Within ωB97M-V/SMD//B3LYP-D4, the aqueous oxidation of the Si-H bond of Si(SiH3)F2-H (a cluster model of silicon) by H2O2 with HCl (3 further explicit waters, etchant at 1 mol/L, its parts already together, multistep oxidation) (remark: this method missed its lab check) is found to have an Eel(reactant complex) − Eel(separated reactants) of -34.0 kJ mol⁻¹, an electronic energy of the first transition state (Si–O bond formation with hydrogen transfer) with respect to the isolated reactants of -9.1 kJ mol⁻¹, a ΔE_elec of the intermediate (adduct) vs. separated reactants of -9.8 kJ mol⁻¹, an electronic energy of the second transition state relative to the separated reactants (Si-O forms, H-O forms, Si-H breaks, O-O breaks and H transfer) of 51.9 kJ/mol and an electronic energy of the post-reaction complex with respect to the separated reactants of -505.6 kJ mol⁻¹. Within ωB97M-V/SMD//B3LYP-D4, the aqueous oxidation of the Al-As bond of Al(OH)2(H2O)-AsH2 (a cluster model of AlAs) by Br2 (3 further explicit waters, etchant at 1 mol/L, multistep oxidation) (remark: this method missed its lab check; includes the metal's uptake of water; the metal may hold too few waters) is found to have an Eel(reactant complex) − Eel(separated reactants) of -65.6 kJ mol⁻¹, an electronic energy of the first intermediate relative to the separated reactants (with the bond whole and no new group other than water on the metal after the oxidant has split) of -288.9 kJ/mol, an electronic energy of the second intermediate relative to the separated reactants (with the bond whole and no new group other than water on the metal after the oxidant has split) of -301.7 kJ/mol, a relative electronic energy of TS3 (Al-As scission, separated reactants set to zero) of -295.8 kJ mol⁻¹ and an electronic energy of the post-reaction complex with respect to the separated reactants of -365.8 kJ mol⁻¹. Within ωB97M-V/SMD//B3LYP-D4, the breaking of the Si–H bond in SiH2(OH)-H by aqueous OH⁻ (3 additional explicit H₂O, etchant at 1 mol L⁻¹, associative reaction path) (remark: this method missed its lab check) is found to have an Eel(reactant complex) − Eel(separated reactants) of -73.3 kJ mol⁻¹, an electronic energy of the first transition state (Si–O bond formation with hydrogen transfer) with respect to the isolated reactants of -20.8 kJ mol⁻¹, an electronic energy of formation of the first intermediate (adduct) from the isolated reactants of -55.0 kJ mol⁻¹, a relative electronic energy of TS2 (Si-H scission, separated reactants as zero) of -15.6 kJ mol⁻¹, an electronic energy of the second intermediate (bond cleaved, new group on the central atom) relative to the separated reactants of -45.8 kJ mol⁻¹ and an electronic energy of the third saddle point (H transfer) relative to the separated-reactant limit of -37.2 kJ mol⁻¹. the aqueous cleavage of the Si-H bond of SiH(NH2)2-H (a cluster model of hydrogen-rich nitride or polysilazane) by HF (3 further explicit waters, etchant at 1 mol/L, associative path) was studied in ωB97M-V/SMD//B3LYP-D4 (remark: this method missed its lab check), where its Eel(reactant complex) − Eel(separated reactants) equals -46.0 kJ mol⁻¹, its ΔE_elec of TS1 (Si-F formation) vs. separated reactants equals -41.4 kJ mol⁻¹, its electronic energy of formation of the first intermediate (adduct) from the isolated reactants equals -111.5 kJ mol⁻¹, its electronic energy of the second transition state relative to the separated reactants (Si-O forms and 2 H transfers) equals -51.3 kJ/mol, its electronic energy of the adduct intermediate IM2 with respect to the separated reactants equals -141.1 kJ mol⁻¹ and its electronic energy of the third transition state relative to the separated reactants (Si-H breaks and H transfer) equals -43.7 kJ/mol. Within ωB97M-V/SMD//B3LYP-D4, the aqueous cleavage of the Si-Si bond of SiH3-SiH3 (a cluster model of silicon) by OH⁻ (6 further explicit waters, etchant at 1 mol/L, associative path) (remark: this method missed its lab check) is found to have an Eel(reactant complex) − Eel(separated reactants) of -15.4 kJ mol⁻¹, an electronic energy of the first transition state (Si–O bond formation with hydrogen transfer) with respect to the isolated reactants of -2.4 kJ mol⁻¹, an electronic energy of formation of the first intermediate (adduct) from the isolated reactants of -18.2 kJ mol⁻¹, an electronic energy at the second saddle point (breaking Si···Si bond) with the separated reactants taken as zero of -9.8 kJ mol⁻¹, an electronic energy of the second intermediate (bond cleaved, new group on the central atom) relative to the separated reactants of -27.9 kJ mol⁻¹ and an electronic energy of the third saddle point (H transfer) relative to the separated-reactant limit of -17.9 kJ mol⁻¹. Within ωB97M-V/SMD//B3LYP-D4, the Ge-Ge bond scission of the native-oxide-covered Ge model cluster Ge(OGeH3)2(GeH3)-GeH3 by HF2⁻ in water (3 extra explicit H2O, [etchant] = 1 M, direct route, no adduct) (remark: this method missed its lab check) is found to have an Eel(reactant complex) − Eel(separated reactants) of -44.7 kJ mol⁻¹, an electronic energy of the first intermediate relative to the separated reactants (with the bond broken and a new group on the center) of 36.8 kJ/mol, a relative electronic energy of TS2 (Ge-F forming and H transfer) vs. separated reactants of 55.9 kJ mol⁻¹, an electronic energy of the second intermediate (bond cleaved, new group on the central atom) relative to the separated reactants of 44.0 kJ mol⁻¹, an electronic energy of the third saddle point (H transfer) relative to the separated-reactant limit of 41.9 kJ mol⁻¹ and an electronic energy of the post-reaction complex with respect to the separated reactants of -76.2 kJ mol⁻¹. the aqueous cleavage of the Zn-Se bond of Zn(OH)(H2O)2-SeH (a cluster model of ZnSe) by OH⁻ (3 further explicit waters, etchant at 1 mol/L, hydrolysis) was studied in ωB97M-V/SMD//B3LYP-D4 (remark: this method missed its lab check; includes the metal's uptake of water; the metal may hold too few waters), where its Eel(reactant complex) − Eel(separated reactants) equals -114.1 kJ mol⁻¹, its electronic energy of the transition state relative to the separated reactants (Zn-O forms and Zn-Se breaks) equals -68.9 kJ/mol and its electronic energy of the post-reaction complex with respect to the separated reactants equals -81.4 kJ mol⁻¹. the aqueous cleavage of the Si-O bond of SiF3-OGa(OH)2(H2O) (a cluster model of a silicate of Ga) by water (helped by H3PO4) (3 further explicit waters, etchant at 1 mol/L, associative path) was studied in ωB97M-V/SMD//B3LYP-D4 (remark: this method missed its lab check; includes the metal's uptake of water; the metal may hold too few waters; forms with a further bridge, which can be much lower, were left out), where its Eel(reactant complex) − Eel(separated reactants) equals -103.0 kJ mol⁻¹, its ΔE_elec of TS1 (Si-O formation) vs. separated reactants equals -73.2 kJ mol⁻¹, its electronic energy of formation of the first intermediate (adduct) from the isolated reactants equals -94.0 kJ mol⁻¹, its electronic energy ΔE of the second TS (transfer of 2 H) measured from the separated reactants equals -68.8 kJ mol⁻¹, its electronic energy of the adduct intermediate IM2 with respect to the separated reactants equals -92.1 kJ mol⁻¹ and its electronic energy of the post-reaction complex with respect to the separated reactants equals -123.3 kJ mol⁻¹. the aqueous cleavage of the Si-Si bond of SiH2(NH2)-SiH3 (a cluster model of silicon-rich nitride) by water (neat H₂O, associative path, 3 added explicit H₂O) was studied in ωB97M-V/SMD//B3LYP-D4 (remark: this method missed its lab check), where its Eel(reactant complex) − Eel(separated reactants) equals -28.4 kJ mol⁻¹, its relative electronic energy of TS1 (Si–O formation and 4 H transfers, separated reactants taken as zero) equals 29.5 kJ mol⁻¹, its electronic energy of formation of the first intermediate (adduct) from the isolated reactants equals -61.4 kJ mol⁻¹, its electronic energy at the second saddle point (breaking Si···Si bond) with the separated reactants taken as zero equals 15.0 kJ mol⁻¹, its electronic energy of the second intermediate (bond cleaved, new group on the central atom) relative to the separated reactants equals 7.9 kJ mol⁻¹ and its electronic energy of the third saddle point (H transfer) relative to the separated-reactant limit equals 15.0 kJ mol⁻¹. the rupture of the silicon–silicon bond in a Si(SiH3)3-SiH3 cluster representing silicon by HF together with H3O⁺ in aqueous medium (3 more waters included explicitly, 1 mol dm⁻³ etchant with its components already associated, proceeds directly with no adduct) was studied in ωB97M-V/SMD//B3LYP-D4 (remark: this method missed its lab check), where its Eel(reactant complex) − Eel(separated reactants) equals -19.8 kJ mol⁻¹, its electronic energy of the transition state relative to the separated reactants (Si-F forms, Si-Si breaks and 3 H transfers) equals 106.8 kJ/mol and its electronic energy of the post-reaction complex with respect to the separated reactants equals -74.1 kJ mol⁻¹. Within ωB97M-V/SMD//B3LYP-D4, hydrolysis of the Hf–O bond in the HfO2 cluster model Hf(OH)F2-OHf(OH)3 by H2O in aqueous solution (neat H₂O, hydrolytic route, 3 added explicit H₂O) (remark: this method missed its lab check; includes the metal's uptake of water; the metal may hold too few waters; forms with a further bridge, which can be much lower, were left out) is found to have an Eel(reactant complex) − Eel(separated reactants) of -185.9 kJ mol⁻¹, an electronic energy of the Hf–O bond-breaking TS with respect to the isolated reactants of -124.9 kJ mol⁻¹ and an electronic energy of the post-reaction complex with respect to the separated reactants of -140.4 kJ mol⁻¹. Within ωB97M-V/SMD//B3LYP-D4, the aqueous oxidation of the Si-Si bond of Si(OH)-Si at a corner of a ten-atom cage cut from silicon and capped with H, as on a (111) face (a cluster model of silicon) by H2O2 with NH3 (3 further explicit waters, etchant at 1 mol/L, its parts already together, multistep oxidation) (remark: this method missed its lab check) is found to have an Eel(reactant complex) − Eel(separated reactants) of -47.4 kJ mol⁻¹, a ΔE_elec of TS1 (Si-O formation) vs. separated reactants of -22.5 kJ mol⁻¹, an electronic energy of formation of the first intermediate (adduct) from the isolated reactants of -43.7 kJ mol⁻¹, an electronic energy of the second intermediate (bond cleaved, new group on the central atom) relative to the separated reactants of -8.0 kJ mol⁻¹ and an electronic energy of the post-reaction complex with respect to the separated reactants of -550.6 kJ mol⁻¹. the aqueous cleavage of the Al-P bond of Al(OH)2(H2O)-PH2 (a cluster model of AlP) by HBr (3 further explicit waters, etchant at 1 mol/L, its parts already together, a path on which the metal first binds the new group) was studied in ωB97M-V/SMD//B3LYP-D4 (remark: this method missed its lab check; includes the metal's uptake of water; the metal may hold too few waters), where its Eel(reactant complex) − Eel(separated reactants) equals -80.6 kJ mol⁻¹, its hydrogen-transfer TS1 electronic energy relative to separated reactants equals -31.4 kJ mol⁻¹, its electronic energy of the first intermediate relative to the separated reactants (with the bond whole and no new group other than water on the metal) equals -136.7 kJ/mol, its electronic energy change from the separated reactants to the second transition state, in which a new Al–Br bond is formed equals -104.3 kJ mol⁻¹, its IM2 electronic energy vs. isolated reactants (non-water ligand added to metal, target bond unbroken) equals -116.6 kJ mol⁻¹ and its relative electronic energy of TS3 (Al-P scission, separated reactants set to zero) equals -115.9 kJ mol⁻¹. the aqueous-phase reaction of OH⁻ and N(CH3)4⁺ with the silicon cluster model Si(SiH3)3-SiH3 that breaks the Si–Si bond (with 3 extra water molecules treated explicitly, 1 mol L⁻¹ preassembled etchant, via an associative pathway) was studied in ωB97M-V/SMD//B3LYP-D4 (remark: this method missed its lab check), where its Eel(reactant complex) − Eel(separated reactants) equals -27.5 kJ mol⁻¹, its ΔE_elec of TS1 (Si-O formation) vs. separated reactants equals -22.3 kJ mol⁻¹, its electronic energy of formation of the first intermediate (adduct) from the isolated reactants equals -30.7 kJ mol⁻¹, its electronic energy at the second saddle point (breaking Si···Si bond) with the separated reactants taken as zero equals -5.3 kJ mol⁻¹, its electronic energy of the second intermediate (bond cleaved, new group on the central atom) relative to the separated reactants equals -10.9 kJ mol⁻¹ and its electronic energy of the third saddle point (H transfer) relative to the separated-reactant limit equals -3.9 kJ mol⁻¹. Within ωB97M-V/SMD//B3LYP-D4, oxidation of the Ge-Ge bond of cluster-model germanium, Ge(GeH3)3-GeH3, by H2O2 with added HF in water (one-step oxidation mechanism, with 3 additional explicit waters, etchant as a preformed complex at 1 M) (remark: this method missed its lab check) is found to have an Eel(reactant complex) − Eel(separated reactants) of -26.2 kJ mol⁻¹ and an electronic energy of the post-reaction complex with respect to the separated reactants of -378.4 kJ mol⁻¹. the reaction of SiF3–NHSi(CH3)3 (model compound for SiCN) with HF and the H3O⁺ ion that cleaves the Si–N linkage in water (with 3 extra water molecules treated explicitly, 1 mol L⁻¹ preassembled etchant, via an associative pathway) was studied in ωB97M-V/SMD//B3LYP-D4 (remark: this method missed its lab check), where its Eel(reactant complex) − Eel(separated reactants) equals -32.2 kJ mol⁻¹, its ΔE_elec of the intermediate (adduct) vs. separated reactants equals -107.6 kJ mol⁻¹, its relative electronic energy of TS2 (Si-N scission, separated reactants as zero) equals -42.3 kJ mol⁻¹ and its electronic energy of the post-reaction complex with respect to the separated reactants equals -156.2 kJ mol⁻¹.